DFT results

Within r2SCAN+rVV10 with HSE06 band edges, the Ba2PCl(0001)/hexagonal MoTe2(0001) interface is found to have a barrier height for holes going from the film to the substrate of 0.582 eV and a barrier height for electrons going from the substrate to the film of 1.19 eV.
Ga2CoFe5 in #160 was studied in r2SCAN, where its volume equals 11.9 Å³/atom.
Within r2SCAN+rVV10, a hexagonal Si3N4(11-20)/SnO2(100) junction is found to have a separation work of 2.02 J/m^2, a shortest distance across the interface of 1.59 Å and an interfacial dipole of -0.00763 eV.
Within r2SCAN+rVV10, Im-3m V(100) on P4/nmm BaZrN2(001) is found to have a shortest distance across the interface of 1.98 Å and an interfacial dipole of 3.24 eV.
Within HSE06 + spin-orbit coupling, the Ga0.125In0.875As/GaSb heterojunction on a (001) AlSb substrate is found to have a barrier height for electrons going from the first layer to the second layer of 0.818 eV, a barrier height for holes going from the first layer to the second layer of -0.472 eV, a calculated energy gap of the first layer of 0.119 eV and a calculated energy gap of the second layer of 0.466 eV.
Within r2SCAN+rVV10 with HSE06 band edges, the Ca2SiO4(110)/trigonal SiO2(01-11) interface, lattice match 4 is found to have a barrier height for holes going from the film to the substrate of 3.57 eV and a barrier height for electrons going from the substrate to the film of 1.63 eV.
a Bi2Sn2O7(110)/BP(110) junction was studied in r2SCAN+rVV10, where its separation work equals 1.07 J/m^2, its shortest distance across the interface equals 1.43 Å and its interfacial dipole equals -0.828 eV.
Co(0001) on a bixbyite-type Sc2O3(110) substrate was studied in r2SCAN+rVV10 with HSE06 band edges, where its Schottky barrier to the conduction band equals 2.32 eV.
Within r2SCAN+rVV10, a BAs(100)/PbBr2(100) junction is found to have a separation work of 1.03 J/m^2, a shortest distance across the interface of 2.06 Å and an interfacial dipole of -0.383 eV.
Pm-3m SrZrO3(100) on P63/mmc CuScO2(11-20) was studied in r2SCAN+rVV10, where its separation work equals 2.04 J/m^2, its shortest distance across the interface equals 2.17 Å and its interfacial dipole equals 0.107 eV.
Within r2SCAN+rVV10 with HSE06 band edges, Pnma LaGaO3(001) on F-43m InAs(110) is found to have a barrier height for holes going from the film to the substrate of -3.11 eV and a barrier height for electrons going from the substrate to the film of 2.10 eV.
Within r2SCAN+rVV10, a cubic C(110)/Ba2BiSbO6(10-14) junction is found to have a shortest distance across the interface of 1.37 Å.
a HfS2/ZrSeS heterobilayer was studied in r2SCAN+rVV10, where its binding energy between the layers equals 13.6 meV/Å^2, its van der Waals gap equals 3.32 Å and its interfacial dipole equals -0.0167 eV.
Within r2SCAN+rVV10 with HSE06 band edges, a CdI2/PbI2 heterobilayer (remark: this method failed a lab check: barrier for holes) is found to have a barrier height for holes going from the bottom layer to the top layer of -0.125 eV.
P63/mmc WB2(0001) on F-43m CdTe(110) was studied in r2SCAN+rVV10 with HSE06 band edges (remark: this method failed a lab check: a barrier's change between two metals on one substrate), where its Schottky barrier to the conduction band equals -0.153 eV and its Schottky barrier to the valence band equals 1.44 eV.
Within r2SCAN+rVV10, a Ba2NF(10-14)/SrTiO3(100) junction is found to have a separation work of 3.00 J/m^2, a shortest distance across the interface of 1.84 Å and an interfacial dipole of -2.67 eV.